Relaxed structures from a DFT study of these cases:
- the reaction Zr(CH3COO)3* + F* + CH3COOH(g) → Zr(CH3COO)4* + HF(g) at a top Zr atom (originally bonded to 6 F; already out on the surface, 6.4 Å from its lattice site) on fluorinated monoclinic ZrO2(-111), with 18.0 F per nm²
- the reaction Zr(CH3COO)4* → Zr vacancy + Zr(CH3COO)4(g) at a top Zr atom (originally bonded to 6 F; already out on the surface, 6.4 Å from its lattice site) on fluorinated monoclinic ZrO2(-111), with 18.0 F per nm²
- the reaction Zr* + 4 F* → Zr vacancy + ZrF4(g) at a top Zr atom (originally bonded to 6 F; already out on the surface, 6.4 Å from its lattice site) on fluorinated monoclinic ZrO2(-111), with 18.0 F per nm²
- the reaction Zr* + 4 F* + 4 CH3COOH(g) → Zr vacancy + Zr(CH3COO)4(g) + 4 HF(g) at a top Zr atom (originally bonded to 6 F; already out on the surface, 6.4 Å from its lattice site) on fluorinated monoclinic ZrO2(-111), with 18.0 F per nm²
- a top Zr atom (originally bonded to 6 F; already out on the surface, 6.4 Å from its lattice site) carrying 3 CH3COO (the surface has 3 F fewer) on fluorinated monoclinic ZrO2(-111), with 18.0 F per nm²
- a top Zr atom (originally bonded to 6 F; already out on the surface, 6.4 Å from its lattice site) carrying 4 CH3COO (the surface has 4 F fewer) on fluorinated monoclinic ZrO2(-111), with 18.0 F per nm²

They can include metastable forms and reference structures, such as a clean host or a free molecule. Learned potentials proposed many of the starting structures, and made any amorphous part.

A slab (C8F44H12O56Zr36), relaxed in r2SCAN+rVV10 with the first 48 atoms held:
156
Lattice="11.9703 0 0 -4.9808 11.1149 0 0 0 30" pbc="T T F"
F 9.416 1.998 6.005
F 3.769 5.708 6.004
F -1.879 9.416 6
F 6.556 1.361 6.582
F 0.907 5.067 6.582
F 7.224 8.771 6.582
F 2.499 2.951 6.812
F 8.819 6.657 6.812
F 3.168 10.36 6.813
F -0.054 2.424 6.918
F 6.268 6.127 6.92
F 0.618 9.832 6.919
F 1.662 0.015 7.116
F 7.983 3.722 7.116
F 2.332 7.427 7.116
F 10.669 0.321 7.457
F 5.018 4.027 7.457
F -0.633 7.733 7.457
Zr 9.733 2.516 7.792
Zr 4.082 6.221 7.793
Zr -1.568 9.925 7.79
O 4.276 0.652 7.855
O -1.375 4.358 7.854
O 4.945 8.062 7.856
Zr 6.382 0.217 8.083
Zr 0.73 3.923 8.081
Zr 7.05 7.628 8.082
Zr 3.832 2.529 8.253
Zr -1.818 6.235 8.253
Zr 4.502 9.94 8.254
F 8.421 0.907 8.529
F 2.77 4.612 8.528
F -2.88 8.319 8.529
Zr 0.496 0.382 8.725
Zr 6.815 4.087 8.724
Zr 1.165 7.793 8.724
F 1.828 2.098 8.913
F 8.149 5.802 8.914
F 2.499 9.507 8.915
O 5.924 2.207 8.965
O 0.273 5.912 8.964
O 6.593 9.617 8.966
O -0.662 2.122 9.224
O 5.658 5.827 9.225
O 0.008 9.533 9.225
O 8.57 3.279 9.473
O 2.92 6.984 9.473
O -2.73 10.69 9.473
O 3.849 2.963 10.202
O -1.812 6.642 10.215
O 4.532 10.382 10.2
O 6.671 0.244 10.538
O 1.011 3.943 10.546
O 7.327 7.647 10.558
O 0.224 0.299 10.827
O 6.545 4.007 10.826
O 0.889 7.692 10.839
Zr 5.559 2.018 11.139
Zr -0.109 5.738 11.162
Zr 6.205 9.447 11.178
O 4.251 0.446 11.265
Zr -0.276 2.359 11.283
O -1.402 4.162 11.342
O 4.898 7.871 11.274
Zr 0.391 9.776 11.339
Zr 6.034 6.085 11.367
O 9.75 1.762 11.535
Zr 8.601 3.558 11.489
Zr 2.96 7.25 11.524
Zr -2.681 10.946 11.525
O 4.078 5.428 11.621
O -1.575 9.133 11.564
Zr 8.464 0.174 11.764
Zr 2.799 3.836 11.797
Zr -2.87 7.572 11.793
O 2.456 9.296 12.016
O 1.771 1.872 12.076
O 8.075 5.596 12.095
O 7.36 2.009 12.352
O 1.663 5.682 12.406
O -3.979 9.394 12.373
O 4.471 2.827 12.683
O -1.133 6.635 12.728
O 5.159 10.324 12.731
F -0.096 2.811 13.34
O 6.071 6.56 13.43
O 0.457 10.113 13.399
F 8.879 3.789 13.636
O -2.276 11.113 13.645
O 3.243 7.444 13.668
O 3.074 11.111 13.832
O 2.47 3.72 13.933
O -3.222 7.459 13.915
Zr 2.181 9.273 14.123
Zr 1.49 1.67 14.189
O 6.479 3.875 14.22
Zr 7.665 5.512 14.209
O 0.152 0.184 14.255
F 9.843 1.75 14.293
F 0.802 7.583 14.398
Zr 2.111 5.708 14.586
Zr -3.566 9.504 14.631
Zr 7.645 2.041 14.658
Zr 4.601 3.344 14.67
F 0.072 5.29 14.702
Zr -1.268 7.028 14.731
F 6.251 8.929 14.722
Zr 5.158 10.952 14.772
O 5.737 1.453 14.891
O 4.152 5.32 14.979
O -1.477 8.999 15.009
Zr 4.885 7.197 15.199
Zr -0.622 10.911 15.15
F 3.293 1.773 15.312
F 9.391 5.548 15.398
F 3.961 9.272 15.372
F 1.177 9.854 15.799
F 0.718 2.553 15.881
F 6.679 6.18 15.86
F 2.747 7.13 16.003
F -2.943 10.987 15.98
F 8.55 0.698 16.059
F 8.054 3.256 16.138
F -3.807 8.556 16.316
F 1.884 4.718 16.449
O 11.038 0.127 16.671
O 4.666 3.316 16.85
O -0.771 6.702 16.822
F 5.114 7.68 17.039
F 4.413 0.058 17.059
C -1.227 5.788 17.558
C 11.678 0.356 17.731
O -0.636 4.666 17.702
Zr 0.976 3.385 17.807
C 4.139 2.832 17.873
O 2.876 2.622 17.964
H -2.987 6.913 18.022
O 0.014 1.532 18.106
H 8.809 5.131 18.057
C -2.51 5.975 18.295
H 6.55 9.432 18.354
H -3.799 10.134 18.357
C 7.12 10.328 18.588
H 5.989 2.848 18.928
C 4.983 2.452 19.038
H 5.021 1.36 19.054
O 1.829 4.982 19.114
H -2.311 5.94 19.369
H 7.044 10.606 19.638
H 4.52 2.788 19.966
O 0.697 3.344 19.993
C 1.36 4.424 20.15
C 1.565 4.997 21.509
H 2.203 5.875 21.464
H 0.594 5.261 21.931
H 1.998 4.237 22.159

A slab (C8F44H12O56Zr36), relaxed in r2SCAN+rVV10 with the first 48 atoms held:
156
Lattice="11.9703 0 0 -4.9808 11.1149 0 0 0 30" pbc="T T F"
F 9.416 1.998 6.005
F 3.769 5.708 6.004
F -1.879 9.416 6
F 6.556 1.361 6.582
F 0.907 5.067 6.582
F 7.224 8.771 6.582
F 2.499 2.951 6.812
F 8.819 6.657 6.812
F 3.168 10.36 6.813
F -0.054 2.424 6.918
F 6.268 6.127 6.92
F 0.618 9.832 6.919
F 1.662 0.015 7.116
F 7.983 3.722 7.116
F 2.332 7.427 7.116
F 10.669 0.321 7.457
F 5.018 4.027 7.457
F -0.633 7.733 7.457
Zr 9.733 2.516 7.792
Zr 4.082 6.221 7.793
Zr -1.568 9.925 7.79
O 4.276 0.652 7.855
O -1.375 4.358 7.854
O 4.945 8.062 7.856
Zr 6.382 0.217 8.083
Zr 0.73 3.923 8.081
Zr 7.05 7.628 8.082
Zr 3.832 2.529 8.253
Zr -1.818 6.235 8.253
Zr 4.502 9.94 8.254
F 8.421 0.907 8.529
F 2.77 4.612 8.528
F -2.88 8.319 8.529
Zr 0.496 0.382 8.725
Zr 6.815 4.087 8.724
Zr 1.165 7.793 8.724
F 1.828 2.098 8.913
F 8.149 5.802 8.914
F 2.499 9.507 8.915
O 5.924 2.207 8.965
O 0.273 5.912 8.964
O 6.593 9.617 8.966
O -0.662 2.122 9.224
O 5.658 5.827 9.225
O 0.008 9.533 9.225
O 8.57 3.279 9.473
O 2.92 6.984 9.473
O -2.73 10.69 9.473
O 3.862 2.968 10.196
O -1.811 6.656 10.209
O 4.527 10.376 10.207
O 1.008 3.946 10.533
O 6.681 0.236 10.553
O 7.322 7.649 10.558
O 0.218 0.297 10.825
O 6.549 4.01 10.824
O 0.892 7.702 10.834
Zr 5.561 2.016 11.149
O 4.247 0.449 11.241
Zr -0.117 5.742 11.158
Zr 6.203 9.454 11.19
Zr -0.271 2.361 11.279
O -1.403 4.16 11.321
O 4.893 7.871 11.3
Zr 0.39 9.781 11.347
Zr 6.046 6.081 11.351
O 9.752 1.758 11.539
Zr 8.606 3.554 11.483
Zr 2.957 7.252 11.52
Zr -2.684 10.96 11.528
O 4.086 5.444 11.642
O -1.569 9.139 11.586
Zr 8.475 0.173 11.78
Zr 2.803 3.834 11.77
Zr -2.866 7.578 11.796
O 2.46 9.28 12.049
O 1.759 1.879 12.059
O 8.09 5.594 12.089
O 7.364 2.009 12.36
O 1.665 5.7 12.378
O -3.976 9.401 12.373
O 4.485 2.827 12.681
O -1.159 6.61 12.718
O 5.158 10.317 12.751
F -0.099 2.844 13.33
O 6.122 6.587 13.404
O 0.467 10.188 13.397
O 2.703 0.034 13.643
F 8.885 3.771 13.621
O 3.222 7.453 13.797
O 8.066 0.009 13.854
O 2.483 3.724 13.852
O -3.212 7.478 13.925
Zr 2.165 9.312 14.142
Zr 1.471 1.703 14.207
O 6.465 3.912 14.201
Zr 7.714 5.497 14.202
F 0.767 7.627 14.225
O 0.148 0.194 14.252
F 9.848 1.761 14.307
Zr 2.091 5.685 14.558
Zr -3.547 9.533 14.628
Zr 7.635 2.06 14.655
Zr 4.588 3.387 14.682
F 0.073 5.326 14.742
Zr -1.255 7.068 14.729
F 6.266 8.966 14.753
Zr 5.167 10.983 14.82
O 5.731 1.489 14.899
O 4.15 5.385 14.97
O -1.467 9.041 14.993
Zr 4.969 7.216 15.066
Zr -0.637 10.962 15.15
F 3.281 1.821 15.324
F 9.439 5.523 15.337
F 3.958 9.263 15.414
F 6.751 6.251 15.829
F 1.152 9.86 15.815
F 0.654 2.498 15.876
F -2.926 11.023 15.971
F 8.525 0.734 16.077
F 8.055 3.324 16.095
F 2.094 4.369 16.178
O 2.095 6.916 16.302
F -3.798 8.61 16.322
O 11.038 0.217 16.698
O 4.702 3.362 16.83
O -0.911 6.785 16.832
F 4.861 7.428 16.976
F 4.414 0.082 17.06
O -0.702 4.655 17.421
C -1.299 5.768 17.49
C 1.956 6.793 17.59
C 11.71 0.467 17.75
Zr 1.019 3.551 17.8
C 4.212 2.933 17.906
H 2.998 8.593 18.033
O 0.06 1.634 18.111
O 2.958 2.816 18.103
H 8.792 5.044 18.077
H 1.246 8.694 18.144
O 1.67 5.737 18.187
H -3.004 6.822 18.23
H -3.788 10.185 18.295
C -2.509 5.862 18.352
C 2.109 8.059 18.366
H 6.541 9.559 18.428
C 7.162 10.435 18.6
H 6.126 2.919 18.846
H 5.175 1.426 18.971
C 5.129 2.518 19.004
H -2.212 5.704 19.391
H 2.151 7.852 19.431
H -4.794 10.73 19.646
F 0.757 3.731 19.676
H 4.722 2.809 19.971

A slab (C8F44H12O56Zr36), relaxed in r2SCAN+rVV10 with the first 48 atoms held:
156
Lattice="11.9703 0 0 -4.9808 11.1149 0 0 0 30" pbc="T T F"
F 9.416 1.998 6.005
F 3.769 5.708 6.004
F -1.879 9.416 6
F 6.556 1.361 6.582
F 0.907 5.067 6.582
F 7.224 8.771 6.582
F 2.499 2.951 6.812
F 8.819 6.657 6.812
F 3.168 10.36 6.813
F -0.054 2.424 6.918
F 6.268 6.127 6.92
F 0.618 9.832 6.919
F 1.662 0.015 7.116
F 7.983 3.722 7.116
F 2.332 7.427 7.116
F 10.669 0.321 7.457
F 5.018 4.027 7.457
F -0.633 7.733 7.457
Zr 9.733 2.516 7.792
Zr 4.082 6.221 7.793
Zr -1.568 9.925 7.79
O 4.276 0.652 7.855
O -1.375 4.358 7.854
O 4.945 8.062 7.856
Zr 6.382 0.217 8.083
Zr 0.73 3.923 8.081
Zr 7.05 7.628 8.082
Zr 3.832 2.529 8.253
Zr -1.818 6.235 8.253
Zr 4.502 9.94 8.254
F 8.421 0.907 8.529
F 2.77 4.612 8.528
F -2.88 8.319 8.529
Zr 0.496 0.382 8.725
Zr 6.815 4.087 8.724
Zr 1.165 7.793 8.724
F 1.828 2.098 8.913
F 8.149 5.802 8.914
F 2.499 9.507 8.915
O 5.924 2.207 8.965
O 0.273 5.912 8.964
O 6.593 9.617 8.966
O -0.662 2.122 9.224
O 5.658 5.827 9.225
O 0.008 9.533 9.225
O 8.57 3.279 9.473
O 2.92 6.984 9.473
O -2.73 10.69 9.473
O 3.849 2.963 10.202
O -1.812 6.642 10.215
O 4.532 10.382 10.2
O 6.671 0.244 10.538
O 1.011 3.942 10.546
O 7.327 7.647 10.557
O 0.224 0.299 10.827
O 6.545 4.008 10.826
O 0.889 7.692 10.839
Zr 5.559 2.018 11.139
Zr -0.109 5.738 11.162
Zr 6.205 9.447 11.178
O 4.251 0.446 11.264
Zr -0.276 2.359 11.283
O -1.402 4.163 11.341
O 4.898 7.871 11.274
Zr 0.391 9.776 11.339
Zr 6.034 6.085 11.367
O 9.75 1.762 11.535
Zr 8.601 3.558 11.489
Zr 2.96 7.25 11.524
Zr -2.681 10.946 11.525
O 4.078 5.428 11.62
O -1.575 9.133 11.564
Zr 8.464 0.174 11.764
Zr 2.798 3.836 11.797
Zr -2.869 7.572 11.793
O 2.456 9.296 12.016
O 1.771 1.872 12.077
O 8.075 5.596 12.095
O 7.36 2.009 12.351
O 1.664 5.682 12.406
O -3.979 9.394 12.372
O 4.472 2.827 12.683
O -1.133 6.635 12.728
O 5.159 10.324 12.731
F -0.095 2.812 13.34
O 6.071 6.56 13.43
O 0.457 10.113 13.399
F 8.879 3.79 13.636
O -2.275 11.113 13.645
O 3.244 7.444 13.668
O 3.074 11.111 13.832
O 2.47 3.721 13.934
O -3.222 7.46 13.916
Zr 2.182 9.273 14.123
Zr 1.49 1.67 14.19
O 6.479 3.876 14.22
Zr 7.665 5.513 14.209
O 0.151 0.184 14.251
F 9.843 1.751 14.292
F 0.802 7.583 14.396
Zr 2.111 5.708 14.586
Zr -3.566 9.505 14.63
Zr 7.646 2.041 14.658
Zr 4.602 3.345 14.67
F 0.072 5.291 14.702
Zr -1.268 7.029 14.731
F 6.251 8.93 14.722
Zr 5.158 10.953 14.771
O 5.738 1.453 14.89
O 4.153 5.321 14.98
O -1.478 9 15.01
Zr -0.621 10.912 15.149
Zr 4.885 7.197 15.2
F 3.294 1.773 15.311
F 9.391 5.549 15.398
F 3.961 9.273 15.372
F 1.178 9.855 15.799
F 0.718 2.554 15.881
F 6.68 6.18 15.86
F 2.747 7.131 16.003
F -2.949 10.992 15.978
F 8.55 0.7 16.059
F 8.053 3.257 16.138
F -3.806 8.557 16.316
F 1.884 4.718 16.449
O 11.038 0.128 16.669
O 4.665 3.314 16.849
O -0.771 6.703 16.822
F 5.113 7.68 17.04
F 4.411 0.058 17.057
C -1.227 5.788 17.558
C 11.678 0.356 17.73
O -0.635 4.666 17.7
Zr 0.976 3.385 17.807
C 4.139 2.828 17.872
O 2.876 2.621 17.964
H -2.987 6.912 18.022
O 0.014 1.532 18.106
H 8.81 5.13 18.061
C -2.509 5.975 18.296
H -3.804 10.127 18.35
H 6.541 9.435 18.358
C 7.117 10.328 18.588
H 6.006 2.781 18.896
C 4.983 2.446 19.037
H 4.957 1.356 19.104
O 1.83 4.981 19.115
H -2.308 5.943 19.369
H 7.05 10.608 19.637
H 4.555 2.85 19.955
O 0.694 3.345 19.993
C 1.358 4.424 20.15
C 1.562 4.997 21.509
H 2.19 5.882 21.463
H 0.59 5.249 21.937
H 2.007 4.241 22.156
